DFT results

| formula | space group | theory | result | experiment |
|---|---|---|---|---|
| tetragonal CrB | I41/amd | PBE | calculated density 6.25 g cm⁻³; energy relative to competing phases -65 meV/atom; E_coh per atom 5.72 eV atom⁻¹; total density of states (TDOS) at EF 0.52 per eV per atom | density = 6200 kg/m³ (tetragonal) |
| Ba3P14 | Pm, no. 6 | r2SCAN+rVV10 | calculated density 3.11 g cm⁻³; energy relative to competing phases 85 meV/atom; E_coh per atom 3.85 eV atom⁻¹ | - |